Formula & Symmetry & System & Method & Surface energy per unit area [J m-2] \\
\hline
(001)-oriented Pd2LaSi2 surface & I4/mmm & terminated by a half layer of La, with Si beneath & r²SCAN & 1.5 \\